underdense amorphous InGaZnO4 of density 4.75 g/cm³, O atom (bonded to 3 In; 3.58 Å from the defect) at interstitial H (charge -1; as H on metal; nearest metals Zn at 1.7 Å, In at 2.1 Å, Zn at 2.9 Å, In at 2.9 Å and Ga at 3.3 Å)
functional: DFT-r2SCAN
remark: not checked against measurements; a learned potential made the glass; usually not the lowest form at this charge; without the cell's charged background, about 0.2 eV higher per unit of positive charge; with the core hole its sign may differ
initial-state oxygen 1s core-electron binding energy minus its mean value in the film without defects: -0.31 eV
defect-induced initial-state shift in the O 1s binding energy of the same atom: -0.01 eV